Calculated properties

Compound  Space group  System  Method  Computed band gap [eV]  observed
B3 AlSb  -  (110) facet, 8.7 Å thick film  RPBE+D3  0.74  bulk AlSb (zincblende, F-43m): band gap 1.65 eV
chalcopyrite ZnGeP2  I-42d  -  PBEsol  1.08  band gap 2.2 eV (chalcopyrite, 298 K)
perovskite YTiO3  No. 62  -  PBE  0.00  band gap 1.0 eV (orthorhombic perovskite, Mott gap)
CdHgSeTe  No. 156  (11-20) facet, 8.8 Å thick film  PBEsol  1.34  -
HfZrSe2Te2  No. 10  ultrathin sheet, 4 layers thick  r2SCAN+D3(BJ)-ATM+SOC  0.00  -
LiInBr2I2  No. 10  ultrathin sheet, 2 layers thick  PBE+D3(BJ)  1.56  -
AlGa5N6  No. 157  (10-10) facet, 9.6 Å thick film  HSE06@PBE  3.15  -
LiAlF4  No. 215  -  AM05  7.22  -